PBE+rVV10L run on LiMgSn (P6_3/mmc, hexagonal) finished: average DOS within approximately ±0.2 eV of the Fermi level = 0.420 states/eV per atom
r²SCAN run on beta1-NiZn, under uniaxial strain of -1% in the [110] direction finished: average DOS within approximately ±0.2 eV of the Fermi level = 0.292 states/eV per atom
GGA-PBE run on Sn2CGe (R3m), -0.5% biaxial strain in the (10-10) plane finished: average DOS within approximately ±0.2 eV of the Fermi level = 0.187 states/eV per atom, average Fermi velocity = 4.394 10⁵ m/s, strain energy = 0.461 meV atom⁻¹, half-trace of the in-plane stress tensor (compression negative) = -0.628 GPa
rSCAN run on PdAl2 (Fm-3m, cubic) finished: average DOS within approximately ±0.2 eV of the Fermi level = 0.367 states/eV per atom, average Fermi velocity = 11.06 10⁵ m/s
GGA-PBEsol run on A15 niobium-germanium finished: average DOS within approximately ±0.2 eV of the Fermi level = 1.387 states/eV per atom
BLYP run on L12 AgAu3 (Pm-3m), +0.5% biaxial strain in the (001) plane finished: average DOS within approximately ±0.2 eV of the Fermi level = 0.300 states/eV per atom, average Fermi velocity = 10.33 10⁵ m/s, strain energy = 0.269 meV atom⁻¹, half-trace of the in-plane stress tensor (compression negative) = 0.374 GPa
GGA-PBEsol run on platinum dibismuthide (P-3m1, trigonal), P-3m1 symmetry prior to optimization finished: average DOS within approximately ±0.2 eV of the Fermi level = 0.615 states/eV per atom, E − E(Pa-3) = 44.76 meV atom⁻¹
GGA-PBEsol run on TiNbAlC (P-6m2), +1% uniaxial strain along [0001] finished: average DOS within approximately ±0.2 eV of the Fermi level = 0.342 states/eV per atom, strain energy = 1.042 meV atom⁻¹, longitudinal stress in uniaxial tension (+) or compression (−) = 2.432 GPa
GGA-PBEsol run on Ba2EuSi6 (P-3m1, trigonal) (remark: doubtful) finished: average DOS within approximately ±0.2 eV of the Fermi level = 0.534 states/eV per atom, spin polarisation in the vicinity of the Fermi level = 28.51 %
GGA-PBE run on LiMg (P-6m2, hexagonal), (10-10)-plane biaxial strain: +0.75% finished: average DOS within approximately ±0.2 eV of the Fermi level = 0.484 states/eV per atom, average Fermi velocity = 8.249 10⁵ m/s, strain energy = 0.231 meV atom⁻¹, half-trace of the in-plane stress tensor (compression negative) = 0.281 GPa
GGA-PBE run on CoPdNi2 (R3m, rhombohedral) finished: average DOS within approximately ±0.2 eV of the Fermi level = 1.342 states/eV per atom, average Fermi velocity = 2.745 10⁵ m/s, spin polarisation in the vicinity of the Fermi level = -73.18 %, maximum spin magnetic moment on a single atom = 1.833 μ_B, ħω_p (directional average) = 6.036 eV, ab-plane unscreened plasma frequency = 6.321 eV
RPBE run on NiCuAl2 (P-6m2), on the lattice of AgCuAl2 finished: average DOS within approximately ±0.2 eV of the Fermi level = 0.448 states/eV per atom
SCAN run on Hf3ZrN2 (Amm2, orthorhombic) finished: average DOS within approximately ±0.2 eV of the Fermi level = 0.419 states/eV per atom
r²SCAN run on rock-salt tantalum carbide (Fm-3m, cubic) finished: average DOS within approximately ±0.2 eV of the Fermi level = 0.309 states/eV per atom, average Fermi velocity = 9.842 10⁵ m/s
r²SCAN run on Cr2Te3 (R-3) finished: average DOS within approximately ±0.2 eV of the Fermi level = 0.234 states/eV per atom, spin polarisation in the vicinity of the Fermi level = 74.72 %, maximum spin magnetic moment on a single atom = 3.442 μ_B [experiment: Cr2Te3 (P-31c): ordered moment 2.1 μB (for Cr, neutron diffraction)]
GGA-PBE run on β-tin-type indium antimonide, (001)-plane biaxial strain: +1.6% finished: average DOS within approximately ±0.2 eV of the Fermi level = 0.421 states/eV per atom, average Fermi velocity = 11.82 10⁵ m/s